Simulation summary

formula, space group, case, theory, remark, ⁶⁹Ga principal hyperfine coupling constant (smallest in magnitude) [MHz], ⁶⁹Ga principal hyperfine coupling constant (second largest in magnitude) [MHz], ⁶⁹Ga principal hyperfine coupling constant (largest in magnitude) [MHz]
wurtzite GaN, P63mc, "Fe on Ga's site next to a vacancy of N, charge +1, spin 5/2, about Cs symmetry, nucleus: Ga with 3 N at 1.93 to 1.94 Å, 3.21 Å from the atom with the most spin, mean of 2 alike", HSE06, the isotropic part lacks core polarization, 17.8, 18.2, 24.3
monoclinic gallium oxide, -, "carbon on the oxygen site, charge +3, spin 1/2, on the O site with 3 Ga at a mean 1.91 Å, about C1 symmetry, nucleus: Ga with 5 O at 1.88 to 2.04 Å, 2.48 Å from the atom with the most spin", HSE06, this charge is never the stable one; the isotropic part lacks core polarization, -17.1, -37.8, -40.2